DFT results

single Pd-for-Al substitution in the surface plane of CoAl(110) with mixed Al/Co termination
functional: rev-vdW-DF2
height of Pd relative to the top atomic plane of the clean surface: 0.03 Å
deviation of the palladium atom from the regular lattice position: 0.03 Å
Pd–Co nearest-neighbour distance: 2.52 Å
Pd–Al nearest-neighbour distance: 2.76 Å
Bader charge on Pd: -0.59 e
largest host-lattice atomic displacement u_max: 0.08 Å

Pd in place of one Al atom in the top plane of the Al/Ir-terminated IrAl(110) surface
functional: rev-vdW-DF2
height of Pd relative to the top atomic plane of the clean surface: 0.11 Å
deviation of the palladium atom from the regular lattice position: 0.11 Å
Pd–Ir nearest-neighbour distance: 2.71 Å
Pd–Al nearest-neighbour distance: 2.90 Å
Bader charge on Pd: -0.17 e
largest host-lattice atomic displacement u_max: 0.11 Å